Q: What does optB88-vdW//r2SCAN+rVV10 give for the reaction Ru(tmm)(CO)3 → Ru(tmm)(CO)2* + CO* (Ru(tmm)(CO)3 = tricarbonyl(trimethylenemethane)ruthenium) at a full inhibitor layer of pivalic acid (bound by tBuCOOH → C5H9O2* + ½ H2; 3.8 per nm²), less one molecule per cell, on clean Ru(0001) (1.57 nm² of surface per supercell) (remark: not checked against measurements; the inhibitors move aside, over an unknown barrier)?
A: The energy of the adsorbed products relative to the separated reactants is -2.11 eV.

Q: What does rev-vdW-DF2 give for the surface reaction CCHCHCC_ads → CHCC_ads + CHC_ads over Mo(111) (remark: not checked against measurements)?
A: The ΔE of reaction with adsorbates at infinite separation is -0.33 eV.